DFT results

## p(2×2)-O/Ir(111) (0.25 ML, fcc hollow), F atom (bonded to Ir of the surface; one of 2 alike) of reacted F2 (split into 2 × F (on Ir)), surface coverage 0.98 nm⁻²
r²SCAN+rVV10 results
remark: other products may be lower
F–Ir bond length to the surface: 1.94 Å
height relative to the topmost heavy atom of the surface before adsorption: 0.7 Å